Compound & Functional & Reaction entropy ΔS_r (298 K, 1 bar) [J/(mol K)] & ΔZPE of reaction [kJ/mol] \\
\hline
oxygen atom transfer between IrCl3 and N2O to give IrOCl3 and N2 in the gas phase & ωB97X-D3(BJ) & -21.3 & -6.2 \\
abstraction SiH2I2(g) + Br(g) → SiHI2(g) + HBr(g) & ωB97X-D3(BJ) & 32.8 & -8.1 \\
InCl2F + HF → InClF2 + HCl (gas-phase protonolysis) & ωB97X-D3(BJ) & 3.9 & -4.9 \\
HfF4 + PH3 → Hf(PH2)F3 + HF (gas-phase protonolysis) & ωB97X-D3(BJ) & 20.3 & -1.1 \\
the gas-phase ligand exchange GeCl3CH3 + Al(CH3)3 → GeCl2(CH3)2 + Al(CH3)2Cl & ωB97X-D3(BJ) & 6.7 & 5.1 \\
gas-phase insertion pathway from RuCl2(CO)3 + SiF2 to Ru(SiClF2)Cl(CO)3 & ωB97X-D3(BJ) & -177.2 & 7.6 \\
abstraction Ti(CH3)Cl3(g) + O(g) → Ti(CH2)Cl3(g) + OH(g) & ωB97X-D3(BJ) & 49.3 & -12.1 \\
bimolecular oxidative-addition reaction between IrCl3(g) and H2O(g) producing IrH(OH)Cl3(g) & ωB97X-D3(BJ) & -149.9 & 3.6 \\
SnHCl3 + H2 → SnH2Cl2 + HCl (gas-phase protonolysis) & ωB97X-D3(BJ) & 26.8 & 6.5 \\
the gas-phase oxidative addition Rh(EtCp) + PH3 → RhH(EtCp)(PH2) & ωB97X-D3(BJ) & -171.1 & 9.2 \\
gas-phase formation of Mo(CH3)Cl4 and In(CH3)2Cl from MoCl5 and In(CH3)3 via ligand exchange & ωB97X-D3(BJ) & -4.0 & 4.2 \\
the gas-phase silylation GaF3 + SiHCl3 → Ga(SiCl3)F2 + HF & ωB97X-D3(BJ) & -7.7 & -1.8 \\
gas-phase formation of BBr2Cl and SiBrCl3 from BBr3 and SiCl4 via ligand exchange & ωB97X-D3(BJ) & 20.7 & 0.1 \\
gas-phase ligand exchange Zn(C2H5)2 + Al(N(CH3)2)3 → Zn(N(CH3)2)(C2H5) + Al(N(CH3)2)2(C2H5) & ωB97X-D3(BJ) & 27.2 & -1.2 \\
the gas-phase ligand exchange SnH(CH3)3 + SiH4 → SnH2(CH3)2 + SiH3CH3 & ωB97X-D3(BJ) & 11.0 & 1.8 \\
gas-phase formation of TiH2F2 and AlH2F from TiHF3 and AlH3 via ligand exchange & ωB97X-D3(BJ) & 16.9 & 0.5 \\